transition-state theory on rev-vdW-DF2//r²SCAN+rVV10 gives the reaction O-SnCl3* + H2O → O-SnCl2(OH)* + HCl (co-reactant's ligand exchange; following O-H* + SnCl4 → O-SnCl3* + HCl; the grafted Sn is bonded to one O of the surface) on (101) surface of α-cristobalite SiO2 with 4.9 Q³ silanols per nm² (calculated in a cell of 1.63 square nanometers) (remark: r2SCAN+rVV10 missed its lab check on barriers; the products lie above the transition state) a log10 of the rate constant of crossing the barrier in s⁻¹ (from the adsorbed state, 400 °C) of 6.5.